| Compound | Symmetry | System | Theory | Fe contact hyperfine field B_c [T] |
|---|---|---|---|---|
| Fe3NiAs4 | Pm, No. 6 | element: Fe | r2SCAN, contact part | 3.4 |